Computed values

| compound | space group | case | method | remark | binding energy of interstitial O to the vacancy (positive if they attract, without zero-point energy) [eV] | binding energy of interstitial O to the vacancy (positive if they attract, with zero-point energy) [eV] |
|---|---|---|---|---|---|---|
| tetragonal N3 Nb4 | I4/mmm | V_Nb–O complex, the lowest of the inequivalent Nb sites, O next to 5 Nb, host N displaced off the lattice sites | DFT-r2SCAN | not checked against measurements; the lowest interstitial has a host atom off its site, which may take a high barrier to reach; in the undisturbed crystal it would dissolve less, bind to vacancies more strongly and perhaps move faster | 1.43 | 1.42 |